Calculated properties

With r2SCAN, we obtain for the rhodium aluminum silicide Rh6Al5Si [Immm] a states at the Fermi level per eV per atom of its element (Rh 4d) of 0.43, a states at the Fermi level per eV per atom of its element (Al 3p) of 0.17 and a states at the Fermi level per eV per atom of its element (Si 3p) of 0.20.
Calculations on Pd2Cu3 [C2/m] with r2SCAN yield a states at the Fermi level per eV per atom of its element (Pd 4d) of 0.29 and a states at the Fermi level per eV per atom of its element (Cu 3d) of 0.11.
With r2SCAN, we obtain for the Cu-Ag-Au compound Cu7Ag2Au2 [P-1] a states at the Fermi level per eV per atom of its element (Cu 3d) of 0.093, a states at the Fermi level per eV per atom of its element (Ag 4d) of 0.045 and a states at the Fermi level per eV per atom of its element (Au 5d) of 0.079.
With r2SCAN, we obtain for ZnGa6Al [Amm2] a states at the Fermi level per eV per atom of its element (Zn 3d) of 0.011, a states at the Fermi level per eV per atom of its element (Ga 4s) of 0.085, a states at the Fermi level per eV per atom of its element (Ga 4p) of 0.23 and a states at the Fermi level per eV per atom of its element (Al 3p) of 0.21.